{"compound": "LaHfNO₂", "space_group": "I2₁2₁2₁", "system": "P_N, 1/6 substitution", "method": "GGA-PBEsol", "energy of substitution [eV]": 2.55}
{"compound": "Ti-Co-Sn compound Ti₄CoSn", "space_group": "P4/mcc", "system": "(101) surface, d_slab = 8.0 Å", "method": "HSE", "remark": "doubtful: it includes the strain energy of another functional's geometry", "specific surface energy [J m-2]": 1.49}
{"compound": "In₂GaPAs₂", "space_group": "Pm", "system": "Sn_As (site 4 of 4), 1/8 substitution", "method": "optB88-vdW", "remark": "doubtful: the moment doesn't fit the electron count, so bands are partly filled on this k-mesh", "M_tot per cell [Bohr magnetons]": 0.628, "maximum local spin moment [Bohr magnetons]": 0.135}
{"compound": "HfCo2BGe", "space_group": "I4mm", "method": "r²SCAN+rVV10", "DOS near E_F (about ±0.4 eV) [states/eV per atom]": 0.442}
{"compound": "InAsS", "space_group": "P2₁/m", "system": "P_As, 1/8 substitution", "method": "HSE", "theoretical width of the largest electronic gap close to E_F [eV]": 0.226, "theoretical occupied-unoccupied gap [eV]": 0.226}
{"compound": "Y-Cu-Ga compound YCu₂Ga₂", "space_group": "P4/nmm", "method": "DFT-LDA", "remark": "without LO-TO splitting", "highest Γ-point phonon frequency [1/cm]": 264}
{"compound": "HgZn₂S₃ (mercury zinc sulfide)", "space_group": "R3", "system": "neutral V_Hg (site 1 of 2), 24-atom supercell, elemental reference states", "method": "WC", "remark": "doubtful: it includes the strain energy of another functional's geometry", "defect formation enthalpy ΔH_f [eV]": 2.80}
{"compound": "Hf₂ZrTiO₂ (hafnium zirconium titanium oxide)", "space_group": "C2/m", "method": "AM05", "DOS near E_F (about ±0.4 eV) [states/eV per atom]": 0.343}
{"compound": "Sc₂Pt₄AlGe (scandium platinum aluminum germanide)", "space_group": "Amm2", "system": "neutral Al_Pt (next to 1 Al, 2 Ge, 4 Pt and 4 Sc), 24-atom supercell, elemental reference states", "method": "rSCAN", "remark": "doubtful: it includes the strain energy of another functional's geometry", "defect formation enthalpy ΔH_f [eV]": 1.11}
{"compound": "SnHgS2", "space_group": "P-3m1", "system": "(11-20) surface, 7.3 Å film", "method": "GGA-PBEsol", "E_vac − E_CBM [eV]": 4.32}
{"compound": "Cs3As2Cl9", "space_group": "P-3m1", "system": "neutral Cs vacancy (site 2 of 2), 28-atom cell, from the pure elements", "method": "HSE", "remark": "doubtful: it includes the strain energy of another functional's geometry", "defect formation enthalpy ΔH_f [eV]": 4.79}
{"compound": "Nb-Co compound Nb₂Co", "space_group": "I4/mcm", "system": "(101) surface, d_slab = 3.8 Å", "method": "GGA-PBEsol", "DOS near E_F (about ±0.2 eV) [states/eV per atom]": 1.300}
{"compound": "K2PtSb2", "space_group": "Cmcm", "system": "(100) surface, 10.3 Å film", "method": "r²SCAN", "specific surface energy [J m-2]": 0.29}
{"compound": "Zr₂Ti₃N₅ (zirconium titanium nitride)", "space_group": "Immm", "system": "neutral V_Ti (site 1 of 2), simulation box of 50 atoms", "method": "r²SCAN+SOC", "DOS near E_F (about ±0.4 eV) [states/eV per atom]": 0.378}
{"compound": "HfZr₂Se₃Te₃", "system": "sheet", "method": "optB88-vdW", "DOS near E_F (about ±0.4 eV) [states/eV per atom]": 0.194}
{"compound": "Zr2N2O", "space_group": "I4/mmm", "system": "(100) surface, 10.0 Å film", "method": "HSE", "E_vac − E_CBM [eV]": 2.13}
{"compound": "Mg2Cu3P", "space_group": "P63/mmc", "system": "Au substituting for Mg, 1 in 12", "method": "r²SCAN", "DOS near E_F (about ±0.4 eV) [states/eV per atom]": 0.200}
{"compound": "A15 Mo3Si", "space_group": "Pm-3n", "method": "SCAN+rVV10", "DOS near E_F (about ±0.4 eV) [states/eV per atom]": 0.459}
{"compound": "Hf₄Zr₂C₃N₃", "space_group": "Pmm2", "method": "DFT-LDA", "DOS near E_F (about ±0.4 eV) [states/eV per atom]": 0.247}
{"compound": "B2 PdCu", "space_group": "Pm-3m", "system": "Nb substituting for Pd, 1 in 16", "method": "r²SCAN+D3(BJ)", "remark": "doubtful: the average over energy may be far from the value at the Fermi level itself, and can even change the other way", "DOS near E_F (about ±0.4 eV) [states/eV per atom]": 0.460}
{"compound": "Fe-Pt-Ni compound Fe₃Pt₄Ni₂", "space_group": "C2/m", "system": "(100) surface, d_slab = 7.8 Å", "method": "AM05", "remark": "doubtful", "spin polarization around the Fermi energy [%]": -54.16}
{"compound": "Sr2SnO4", "space_group": "P42/ncm", "system": "As substituting for Sn, 1 in 4", "method": "r²SCAN+rVV10", "remark": "doubtful", "M_tot per cell [Bohr magnetons]": 0.111, "maximum local spin moment [Bohr magnetons]": 0.023}
{"compound": "Pb₂SSe", "space_group": "P4/nmm", "system": "neutral V_Se, 32-atom supercell, elemental reference states", "method": "r²SCAN", "defect formation enthalpy ΔH_f [eV]": 2.41}
{"compound": "Mg-Sc-Zn compound Mg₂ScZn", "space_group": "P4mm", "system": "(110) surface, d_slab = 17.8 Å", "method": "DFT-LDA", "DOS near E_F (about ±0.2 eV) [states/eV per atom]": 0.780}
{"compound": "Ca-Pt-Au compound Ca₂PtAu", "space_group": "Amm2", "system": "(010) surface, d_slab = 7.8 Å", "method": "r²SCAN", "average nearest-neighbour interatomic distance [Å]": 2.823, "film thickness t from the outermost nuclear positions [Å]": 5.880, "closest atom–atom distance [Å]": 2.758}
{"compound": "LaPdIn4", "space_group": "Cmcm", "method": "PET-OMat-S (machine-learned potential)", "B_0 [GPa]": 63}
{"compound": "Cu₂Al₂S₂TeSe", "space_group": "Pm", "method": "GGA-PBEsol", "E_f [eV per atom]": -0.56}
{"compound": "Mg2Cd5S5Se2", "space_group": "Cm", "system": "Cl substituting for S (site 5 of 5), 20% Cl", "method": "HSE", "theoretical width of the largest electronic gap close to E_F [eV]": 1.478, "theoretical occupied-unoccupied gap [eV]": 0.000}
{"compound": "Y3Co2Al9", "space_group": "Immm", "method": "TM", "DOS near E_F (about ±0.4 eV) [states/eV per atom]": 0.428}
{"compound": "Fe₂AlSi (iron aluminum silicide)", "space_group": "P4/mmm", "system": "Mn_Fe, 1/16 substitution", "method": "r²SCAN+rVV10", "remark": "doubtful: it includes the strain energy of another functional's geometry", "energy of substitution [eV]": -0.54}
{"compound": "TaMoC2", "space_group": "P-3m1", "system": "neutral Mo vacancy, 36-atom cell, from the pure elements", "method": "PET-MAD-S 1.6 (machine-learned potential)", "defect formation enthalpy ΔH_f [eV]": 4.30}
{"compound": "Hf₂TiO₆ (hafnium titanium oxide)", "space_group": "P4₂/mnm", "method": "MACE-MPA-0 (machine-learned potential)", "E_f [eV per atom]": -3.51}